Calculated properties

Crystal; Space group; Theory; Remark; Result
YMg₄Pt₅; P4/mmm, no. 123; r²SCAN; -; "plasma frequency ω_p 6.10 eV; √⟨v_F²⟩ 9.36 ×10⁵ m/s; resistivity–mean free path product (ρλ) 12.9 ×10⁻¹⁶ Ω m²; min. plasma freq. 5.53 eV; largest principal plasma frequency 6.36 eV; ρλ along the most favorable axis 11.9 ×10⁻¹⁶ Ω m²"
Zr₆Ru₇Ga₁₆; Fm-3m, no. 225; r²SCAN; metallic, and in good metals electrons carry most of the heat; "B/G 2.36; v_l 5.29 km s⁻¹; sound velocity v_T (shear mode) 2.75 km s⁻¹; average elastic wave velocity v_m 3.08 km s⁻¹; θ_D 363 K; κ_min 0.94 W m⁻¹ K⁻¹"
LiIn₂S₃I; Cm, no. 8; r2SCAN+rVV10; -; "energy above the convex hull 47 meV/atom; cohesive energy per atom 3.42 eV/atom; density 4.07 g/cc; DFT+SOC formation energy -0.906 eV/atom"
K2LiCrCl6; P-3m1; r2SCAN+U+rVV10; -; "energy above the convex hull 0.0 meV/atom; density 2.46 g/cc"
Cs₃Ge₂Cl₉; P3m1, no. 156; r2SCAN+rVV10; -; enthalpy of formation -1.70 eV/atom
Ni2CrO2(BO3); Pbam; r2SCAN+U shifted to the HSE06 gap; -; "n(0) 1.99; optical dielectric constant 3.97; n at 589 nm 2.03; Δn(λ → ∞) 0.052; birefringence Δn at 589 nm 0.059; Abbe coefficient 35"
NbIr₇; Fm-3m, no. 225; r²SCAN; -; "ε″ (interband, 3 eV) 27; ε″ (interband, 5 eV) 8.9"
LiCeOTe; P4/nmm, no. 129; r²SCAN; -; m_e* 6.20 m0
CsIn2Sn2Cl7; Imm2; r2SCAN+rVV10; -; V/N 32.9 A^3/atom
Cs₂Ag₂ZrTe₄; C222, no. 21; r2SCAN+rVV10; -; incompressibility 23 GPa
Sr₆Fe₅O₁₅; P1, no. 1; r2SCAN+U; -; calculated minimum direct band gap 0.84 eV
HoAu₄; I4/m, no. 87; r²SCAN; -; "Ho 5d contribution to N(E_F) in states per eV per Ho atom 0.58; Au 5d contribution to N(E_F) in states per eV per Au atom 0.052"